Calculated properties

Crystal, Space group, System, Theory, Remark, Result
alpha-GeSe, Pnma, Ta on Ge's site, hybrid DFT (HSE06), -, "nearest-neighbor Ta-Se distance (charge state +3) 2.37 Å; Δr(Ta) from the lattice site, q = +3 2.19 Å; nearest-neighbor Ta-Se distance (charge state +2) 2.61 Å; Δr(Ta) from the lattice site, q = +2 0.58 Å; nearest-neighbor Ta-Se distance (charge state +1) 2.60 Å; Δr(Ta) from the lattice site, q = +1 0.62 Å"
2H-WSe₂, -, Ta interstitial (Taᵢ), r2SCAN+rVV10, -, nearest-neighbor Ta-Se distance (charge state 0) 2.29 Å; nearest-neighbor Ta-Se distance (charge state -2) 2.31 Å
monoclinic As2Se3, P21/c, "Ta on As's site, on the 4e site with 3 Se neighbours at a mean 2.42 Å", r2SCAN+rVV10, this charge state isn't settled, "nearest-neighbor Ta-Se distance (charge state +2) 2.36 Å; Δr(Ta) from the lattice site, q = +2 0.68 Å; nearest-neighbor Ta-Se distance (charge state +1) 2.40 Å; Δr(Ta) from the lattice site, q = +1 0.60 Å; nearest-neighbor Ta-Se distance (charge state -1) 2.41 Å; Δr(Ta) from the lattice site, q = -1 0.96 Å"